DFT results

Task: estimate the PBEsol + Boltzmann transport with electron-phonon scattering result for AuCu3-type ScIn3 [Pm-3m] (remark: the same calculation in r2SCAN missed its lab check).
Answer: phonon-limited resistivity at 295 K 14.3 μΩ cm and electron mean free path at 295 K, as ρλ over the phonon-limited resistivity 7.55 nm

Task: estimate the DFT (r2SCAN) result for substitutional Tc on the Hf site in monoclinic HfO2 [No. 14] (spin magnetic moments of 0 and 1 μB in charge states -3 and -4, respectively, metastable in charge state -3) (remark: one charge is never the lowest (negative U); a lower electronic state was found; such values missed their lab check).
Answer: relaxation energy (charge -3, from the geometry of charge -4) 0.95 eV, Huang Rhys factor (charge -3, from the geometry of charge -4) 30, effective phonon energy (charge -3, along the -3/-4 configuration coordinate) 25 meV, relaxation energy (charge -4, from the geometry of charge -3) 0.99 eV, Huang Rhys factor (charge -4, from the geometry of charge -3) 31 and effective phonon energy (charge -4, along the -3/-4 configuration coordinate) 26 meV

Task: estimate the DFT (r2SCAN) result for Pca2₁ HfO2 with 6.25% Si on the cation sites ((001) film, biaxial strain ε = -2%, one quasi-random cation arrangement in a Hf30Si2O64 cell) (remark: not checked against measurements).
Answer: lattice constant a 5.192 Å, lattice constant b 4.897 Å and lattice constant c 5.096 Å

Task: estimate the HISS result for a near-interface O vacancy in SiO2/4H-SiC(11-20) (distance to interface 2 = 4.0 Å, in a-SiO2, Si coordination number 2) (remark: one site in one model; a metastable level in HSE06; not converged with the cell's size; the same calculation in HSE06 missed its lab check).
Answer: transition level above valence band of 4H-SiC (+2/+1) 1.45 eV and transition level above valence band of 4H-SiC (+1/0) 0.74 eV

Task: estimate the HSE06 (relaxed in HSE06) result for Cl on O's site in amorphous In2O3 (at an O site originally bonded to In at 2.09 Å, In at 2.14 Å, In at 2.17 Å, Fermi level at the conduction band minimum, against ½Cl2 and ½O2) (remark: a learned potential made the glass; not checked against measurements; one site in one model).
Answer: formation energy (charge +1) 0.53 eV

Q: What does PBE0-D3(BJ) give for the gas-phase reaction SbH2(NiPr2) → SbH3 + iPrN=CMe2 (remark: not checked against measurements)?
A: The reaction enthalpy at 298 K is 46.3 kJ/mol and the reaction entropy at 298 K and 1 bar is 172 J/(mol K).

Q: What does DFT (r2SCAN) give for an In atom (bonded to 5 O; 2.75 Å from the defect) at interstitial H (charge -1; as H on metal; nearest metals Ga at 1.5 Å, Ga at 2.1 Å, In at 2.8 Å, Ga at 2.8 Å and In at 2.9 Å) in amorphous ternary oxide containing indium and gallium in a mole ratio of 1 to 2 (remark: not checked against measurements; a learned potential made the glass; usually not the lowest form at this charge; without the cell's charged background, about 0.2 eV higher per unit of positive charge; with the core hole its sign may differ)?
A: The initial-state In 1s binding-energy shift (relative to its element's mean in the defect-free film) is -0.08 eV and the initial-state In 1s binding-energy shift (relative to the same atom without the defect) is -0.07 eV.

Task: estimate the ωB97M-V//ωB97X-D3(BJ) result for the gas-phase protolysis Ir(Me-amd)(CO)2 + N2H4 → Ir(NH2NH)(CO)2 + HMe-amd (HMe-amd: N,N'-dimethylacetamidine, Me-amd: N,N'-dimethylacetamidinate).
Answer: Eckart tunneling factor at the highest transition state (100 °C) 1, Eckart tunneling factor at the highest transition state (200 °C) 1, Eckart tunneling factor at the highest transition state (300 °C) 1 and Eckart tunneling factor at the highest transition state (400 °C) 1

Q: What does DD-RSH-CAM give for interstitial C in α-GeSe [Pnma] (remark: a lower state may be missing; a further charge may be stable; this method missed its lab check)?
A: The lowest stable charge is -2 e.

Q: What does r2SCAN-D4//ωB97X-D3(BJ) give for the gas-phase dissociation SiMe(OH) → Si(OH) + CH3 (remark: not checked against measurements)?
A: The bond dissociation energy at 0 K is 2.93 eV.

Task: estimate the r2SCAN+rVV10 result for a superlattice built from repeated rutile TiO2/SiO2 (001) bilayers (period of 3 + 1 cation planes, relaxed to zero stress, Amm2 symmetry, axes referred to ideal rutile with a ≤ b) (remark: not checked against measurements; undoped rutile TiO2 comes out much too soft).
Answer: mean polar displacement of Ti along a 0.083 Å, mean polar displacement of Ti along b 0.083 Å and mean polar displacement of Ti along c 0.000 Å

Q: What does HISS give for S on a lattice site in diamond-cubic Ge [No. 227] (M_tot = 0 μ_B at q = +2, M_tot = 1 μ_B at q = +1) (remark: such values missed their lab check)?
A: The relaxation energy (charge +2, from the geometry of charge +1) is 0.03 eV, the Huang Rhys factor (charge +2, from the geometry of charge +1) is 1.3, the effective phonon energy (charge +2, along the +2/+1 configuration coordinate) is 21 meV, the relaxation energy (charge +1, from the geometry of charge +2) is 0.03 eV, the Huang Rhys factor (charge +1, from the geometry of charge +2) is 1.3 and the effective phonon energy (charge +1, along the +2/+1 configuration coordinate) is 21 meV.

Task: estimate the DFT (PBEsol) result for Hf0.5Zr0.5O2:Cr (Pca2₁, 18.8% cation-site substitution, 4.69% of O sites vacant for charge balance) (fully relaxed, single Hf13Zr13Cr6O61 SQS) (remark: not checked against measurements).
Answer: mean optical permittivity 5.65

Task: estimate the r2SCAN+rVV10//rev-vdW-DF2 result for *CH3N(CH)CH2 + *O → *CH3N(CH)CH + *OH on Mo(110) (remark: not checked against measurements).
Answer: reaction energy (each species adsorbed separately) 0.76 eV

Q: What does a collision-limit estimate on r2SCAN-D4//PBE0-D3(BJ) with Lindemann falloff give for the gas-phase reaction Si2H6 → 2 SiH3 (remark: not checked against measurements)?
A: The log10 of an upper bound on the rate constant in s⁻¹ (300 °C, in 100 Pa of N2) is -9.6.

Q: What does r2SCAN+rVV10 give for Sn-substituted HfO2 with the tetragonal P42/nmc structure and an Sn cation fraction of 25% (fully relaxed, single Hf24Sn8O64 SQS) (remark: the tetragonal cell is distorted, and is tetragonal only on average)?
A: The volume per cation site is 33.80 Å³.

Q: What does LAK on r2SCAN geometries give for a Zn atom (bonded to 4 O; 3.65 Å from the defect) at interstitial H (charge -1; as H on metal; nearest metals Zn at 1.7 Å, Zn at 1.8 Å, Ga at 3.3 Å, In at 3.5 Å and In at 3.6 Å) in a-InGaZnO4 at a low density of 5.24 g/cm³ (remark: such values missed their lab check; a learned potential made the glass; usually not the lowest form at this charge; includes a lasting rearrangement of the glass)?
A: The quadrupole coupling C_Q of ⁶⁷Zn is 29.8 MHz.

Task: estimate the LDA on r2SCAN+rVV10 geometries result for a free-standing HfO2 slab (parent phase: polar orthorhombic Pca21, orientation: (001), cation layers: 6) (P along [001], 1×2 supercell, 2 each of OH⁻ on the (+) polar surface and H⁺ on the (−) polar surface, Hf-site doping with 2 In plus 1 O vacancy per 52 Å² supercell, In in cation layer 1 counted from the (−) surface) (remark: not checked against measurements; sensitive to the arrangement of H).
Answer: change on doping in the vacuum-level step (polarization's positive face minus polarization's negative face) -0.13 eV

Q: What does ωB97M-V//ωB97X-D3(BJ) give for gaseous InMeF (name: fluoro(methyl)indium)?
A: The root-mean-square radius of the extra electron's orbital in the relaxed anion is 2.2 Å.

Q: What does rev-vdW-DF2 give for atomic S adsorbed on bare cubic TaN(100), distorted (areal density of adsorbates: 0.65 nm⁻²) (remark: the same calculation in r2SCAN+rVV10 missed its lab check; the thin slab distorts; the surface is metastable, as it has a lower form)?
A: The adsorption energy (negative if bound) is -4.92 eV.

Task: estimate the DFT (PBEsol) result for layered hexagonal (held flat) Al0.75Sc0.25N with Hf on 8.33% of the cation sites and C on 8.33% of the anion sites (stress-free, one quasi-random Al32Sc12Hf4C4N44 cell) (remark: not checked against measurements).
Answer: energy relative to the wurtzite phase 63.0 meV per formula unit

Q: What does DFT (PBEsol) give for calcium-doped tetragonal Hf0.5Zr0.5O2 (P42/nmc), 3.12% of cation sites, with O vacancies on 1.56% (compensating) plus 1.56% (uncompensated) of O sites (fully relaxed, single Zr16Hf15CaO62 SQS) (remark: the same calculation in r2SCAN+rVV10 missed its lab check)?
A: The energy relative to the polar Pca21 phase is 29.1 meV per formula unit.

Q: What does DD-RSH-CAM give for substitutional B on the O site in rhombohedral YOF (remark: the host's gap may be too wide)?
A: The transition level above valence band (+3/+1) is 5.67 eV, the transition level below conduction band (+3/+1) is 2.85 eV, the transition level above valence band (+1/-1) is 5.86 eV, the transition level below conduction band (+1/-1) is 2.67 eV, the transition level above valence band (-1/-2) is 6.36 eV and the transition level below conduction band (-1/-2) is 2.17 eV.

Q: What does DFT (r2SCAN) give for an O atom (bonded to 1 In, 1 Ga and 2 Zn; 3.90 Å from the defect) at an O vacancy (charge +2; the missing O was bonded to 2 In and 2 Zn; nearest metals Zn at 2.5 Å, Zn at 2.5 Å, In at 2.5 Å, In at 3.0 Å and Zn at 3.1 Å) in amorphous oxide with a metal composition of In:Ga:Zn = 2:1:3 (remark: such values missed their lab check; a learned potential made the glass)?
A: The quadrupole coupling C_Q of ¹⁷O is -2.05 MHz and the field-gradient asymmetry η is 0.39.

Task: estimate the RPBE//rev-vdW-DF2 result for *CH3CH2OH + *Cl → *CH3CH2O + *HCl on Ru(0001).
Answer: activation barrier from the separately adsorbed reactants 1.83 eV

Task: estimate the HSE06 at r2SCAN's lattice result for a defect pair of substitutional Nb on the Zr site and a H interstitial defect in monoclinic ZrO2 (charge -1, C1 symmetry, local vibrational mode: the 3rd highest of 3).
Answer: harmonic wavenumber 957 cm-1

Q: What does PBE0-D3(BJ)/SMD//B3LYP-D4 give for aqueous-phase scission of the silicon–germanium bond in SiH(GeH3)F-GeH3 (a molecular model for SiGe) by the OH⁻ ion (3 extra explicit H2O, [etchant] = 1 M, associative pathway) (remark: this method missed its lab check; rough, as its top isn't a saddle; ωB97M-V's barriers for Ge and SiGe are far above those from measured etch rates)?
A: The Gibbs energy barrier at 25 °C (largest rise from the reactants or any minimum reached first) is 41.1 kJ/mol and the log10 of the Eyring rate per bond in s⁻¹ (25 °C, 1 mol/L of etchant) is 5.6.

Q: What does hybrid DFT (HSE06) give for ordinary oxygen site in the vicinity of the interface of amorphous Al2O3 on amorphous InGa3Zn2O8 (3.0 Å into the amorphous Al2O3 from interface 1, total charge +1, reaction: O-H → H on another O, sought towards the channel's middle) (remark: one path at one site in one model; not checked against measurements)?
A: The forward barrier is 0.66 eV, the reverse barrier is 0.33 eV and the reaction energy (final less initial state) is 0.33 eV.

Task: estimate the HSE06 on r2SCAN geometries result for an O atom (bonded to 1 Ga and 3 Zn at 1.84 to 2.08 Å) in amorphous In-Ga-Zn oxide (In:Ga:Zn = 1:3:6) (defect-free, quenched sample 1) (remark: such values missed their lab check; a learned potential made the glass).
Answer: quadrupole coupling C_Q of ¹⁷O -1.43 MHz

Task: estimate the transition-state theory with Eckart tunneling on r2SCAN-D4//ωB97X-D3(BJ) result for the silylation channel of the gas-phase SiHCl3 + SiH4 reaction leading to SiH3SiCl3 + H2 (remark: not checked against measurements).
Answer: log10 of the rate constant in cm³ molecule⁻¹ s⁻¹ (100 °C, high-pressure limit) -49.7, log10 of the rate constant in cm³ molecule⁻¹ s⁻¹ (200 °C, high-pressure limit) -42.1, log10 of the rate constant in cm³ molecule⁻¹ s⁻¹ (300 °C, high-pressure limit) -37.1 and log10 of the rate constant in cm³ molecule⁻¹ s⁻¹ (400 °C, high-pressure limit) -33.5

Task: estimate the DFT (r2SCAN) result for As on the Ga site in CuAu-I ordered InGaAs2 (atomically ordered alloy, global-minimum geometry for each charge state q) (remark: not checked against measurements).
Answer: lowest principal value of the elastic dipole (positive if it expands the crystal) (charge +1, Fermi level at the valence band top) 2.0 eV, middle principal value of the elastic dipole (positive if it expands the crystal) (charge +1, Fermi level at the valence band top) 5.1 eV and highest principal value of the elastic dipole (positive if it expands the crystal) (charge +1, Fermi level at the valence band top) 5.1 eV

Q: What does hybrid DFT (HSE06) give for a vacant oxygen site near the boundary between amorphous Al2O3 and the (-201) face of β-phase Ga2O3 (3.1 Å into the β-Ga2O3 from interface 2, at a site bonded to 3 Ga) (remark: one site in one model; a metastable level; this method missed its lab check)?
A: The transition level above valence band of amorphous Al2O3 (+1/0) is 2.40 eV and the transition level below conduction band of amorphous Al2O3 (+1/0) is 3.04 eV.